Simulation summary

the gas-phase dissociation TiF2(NMe2)2 → TiF(NMe2)2 + F | ωB97M-V//ωB97X-D3(BJ) (remark: not checked against measurements) | BDE at 0 K: 5.98 eV
gas-phase dissociation GeMeBr2 → GeMeBr + Br | CCSD(T)//ωB97X-D3(BJ) (remark: not checked against measurements) | BDE at 0 K: 1.99 eV
gas-phase dissociation GeH2Me2 → GeHMe2 + H | B2GP-PLYP-D3(BJ)//ωB97X-D3(BJ) (remark: not checked against measurements) | BDE at 0 K: 3.55 eV
removal of one fluorine atom from an isolated OsF$_3$ molecule to leave OsF$_2$ | r2SCAN-D4//ωB97X-D3(BJ) (remark: not checked against measurements) | BDE at 0 K: 4.14 eV
the gas-phase dissociation GeHF3 → GeHF2 + F | ωB97M-V//ωB97X-D3(BJ) (remark: not checked against measurements) | BDE at 0 K: 5.41 eV
removal of one fluorine atom from an isolated RuF(CO)$_2$ molecule to leave Ru(CO)$_2$ | CCSD(T)//ωB97X-D3(BJ) (remark: not checked against measurements) | BDE at 0 K: 4.71 eV
gas-phase dissociation Si(CH2SiMe3)Cl3 → Si(CH2SiMe3)Cl2 + Cl | PBE0-D3(BJ)//ωB97X-D3(BJ) (remark: not checked against measurements) | BDE at 0 K: 4.66 eV
gas-phase dissociation ZnMe(CH2Ph) → ZnMe + CH2Ph | ωB97M-V//ωB97X-D3(BJ) (remark: not checked against measurements) | BDE at 0 K: 2.63 eV
the gas-phase dissociation SiI(NMe2)3 → SiI(NMe2)2 + NMe2 | PBE0-D3(BJ)//ωB97X-D3(BJ) (remark: not checked against measurements) | BDE at 0 K: 3.87 eV
the gas-phase dissociation SeCl(OEt) → SeCl + OEt | CCSD(T)//ωB97X-D3(BJ) (remark: not checked against measurements; a structure keeps a stray imaginary mode) | BDE at 0 K: 2.41 eV
gas-phase dissociation CHF2CHF → CHF=CHF + F, parent molecule: 1,2,2-trifluoroethyl radical | ωB97M-V//ωB97X-D3(BJ) (remark: not checked against measurements) | BDE at 0 K: 2.41 eV
gas-phase dissociation TiF2(NMe2) → TiF2 + NMe2 | CCSD(T)//ωB97X-D3(BJ) (remark: not checked against measurements) | BDE at 0 K: 3.92 eV
gas-phase dissociation InMe3(NMe3) → InMe3 + NMe3 | B2GP-PLYP-D3(BJ)//ωB97X-D3(BJ) (remark: not checked against measurements) | BDE at 0 K: 0.89 eV
gas-phase dissociation SiF3(OPh) → SiF2(OPh) + F | ωB97M-V//ωB97X-D3(BJ) (remark: not checked against measurements) | BDE at 0 K: 7.04 eV
gas-phase dissociation Mo(NtBu) → Mo + NtBu | CCSD(T)//ωB97X-D3(BJ) (remark: not checked against measurements; some of this molecule's thresholds have a large triples correction; a ground state's spin is unsure; spin-contaminated) | BDE at 0 K: 3.75 eV
reaction Ta(OH)(g) → Ta(g) + OH(g) | PBE0-D3(BJ)//ωB97X-D3(BJ) (remark: not checked against measurements; includes a large, rough spin-orbit shift; an atom's spin-orbit lowering may be too small) | BDE at 0 K: 4.71 eV
gas-phase dissociation Re(O)Me → ReO + CH3 | CCSD(T)//ωB97X-D3(BJ) (remark: not checked against measurements; some of this molecule's thresholds have a large triples correction; a ground state's spin is unsure; lacks the spin-orbit correction) | BDE at 0 K: 3.06 eV
gas-phase dissociation CF3C≡CH → CF3CC + H, parent molecule: 3,3,3-trifluoropropyne | ωB97M-V//ωB97X-D3(BJ) (remark: not checked against measurements) | BDE at 0 K: 5.89 eV
the gas-phase dissociation Al(CH2tBu)Cl2 → AlCl2 + CH2tBu | r2SCAN-D4//ωB97X-D3(BJ) (remark: not checked against measurements) | BDE at 0 K: 3.14 eV
removal of one hydrogen atom from an isolated SiHFI molecule to leave SiFI | ωB97M-V//ωB97X-D3(BJ) (remark: not checked against measurements) | BDE at 0 K: 1.80 eV
gas-phase dissociation SiMeBr → SiBr + CH3 | B2GP-PLYP-D3(BJ)//ωB97X-D3(BJ) (remark: not checked against measurements) | BDE at 0 K: 3.00 eV
gas-phase dissociation MoCl4(OiPr) → MoCl3(OiPr) + Cl | ωB97M-V//ωB97X-D3(BJ) (remark: not checked against measurements) | BDE at 0 K: 2.29 eV
the gas-phase dissociation ZrO(OH)2 → Zr(OH)2 + O | ωB97M-V//ωB97X-D3(BJ) (remark: not checked against measurements; a ground state's spin is unsure) | BDE at 0 K: 7.51 eV
gas-phase dissociation OiPr → Me2CO + H, parent molecule: isopropoxyl radical | ωB97M-V//ωB97X-D3(BJ) (remark: not checked against measurements) | BDE at 0 K: 0.46 eV
gas-phase dissociation TaMeCl4 → TaCl4 + CH3 | r2SCAN-D4//ωB97X-D3(BJ) (remark: not checked against measurements) | BDE at 0 K: 2.26 eV
gas-phase dissociation SnH2(OMe)2 → SnH(OMe)2 + H | CCSD(T)//ωB97X-D3(BJ) (remark: not checked against measurements) | BDE at 0 K: 3.13 eV
gas-phase dissociation EtCp → C7H8 (SMILES CCC1=CC=C[C]1) + H, parent molecule: ethylcyclopentadienyl radical | B2GP-PLYP-D3(BJ)//ωB97X-D3(BJ) (remark: not checked against measurements) | BDE at 0 K: 4.82 eV
gas-phase MgCl homolysis to Mg and Cl | r2SCAN-D4//ωB97X-D3(BJ) (remark: not checked against measurements) | BDE at 0 K: 3.53 eV
the gas-phase dissociation HSO2 → S(O)H + O | r2SCAN-D4//ωB97X-D3(BJ) (remark: not checked against measurements) | BDE at 0 K: 4.02 eV
gas-phase SiCl homolysis to Si and Cl | r2SCAN-D4//ωB97X-D3(BJ) (remark: not checked against measurements) | BDE at 0 K: 4.45 eV
removal of one fluorine atom from an isolated SiF$_2$(NH$_2$) molecule to leave SiF(NH$_2$) | CCSD(T)//ωB97X-D3(BJ) (remark: not checked against measurements) | BDE at 0 K: 4.52 eV
reaction B(OH$_2$)(g) → B(g) + H$_2$O(g) | CCSD(T)//ωB97X-D3(BJ) (remark: not checked against measurements; the neutral has a lower form) | BDE at 0 K: 0.13 eV